Simulation summary

amorphous InGaZnO4 of low density (5.24 g/cm³), Zn atom (with a share of the trapped electrons; neighbours O at 1.94 and 2.07 Å; nearest metal Ga at 2.51 Å; 1.57 Å from the defect) at an O vacancy (charge 0; the missing O was bonded to 1 In, 1 Ga and 1 Zn; nearest metals Zn at 1.6 Å, Ga at 1.8 Å, In at 2.5 Å, Zn at 2.6 Å and In at 3.1 Å) by HSE06 on r2SCAN geometries (remark: such values missed their lab check; a learned potential made the glass) => quadrupole coupling C_Q of ⁶⁷Zn 34.7 MHz, field-gradient asymmetry η 0.86